Calculated properties

[HSE06+D3(BJ)] C12H16NiO2S8 (P-1): CBM effective mass = 2.11 mₑ
[DFT-LDA] BaMnSb₂O₈ (C2/m), 120° magnetic spiral: maximum site-projected spin moment = 2.538 Bohr magnetons, energy relative to the solution from a ferromagnetic initial guess = -20.07 meV per Mn atom
[r2SCAN meta-GGA] YLu₅Ru₄Ni₂ (I4/mmm), under 3 GPa pressure: calculated energy band gap = 0.00 eV
[r2SCAN meta-GGA] MgPd₅Zn₂ (I4/mmm): calculated energy band gap = 0.00 eV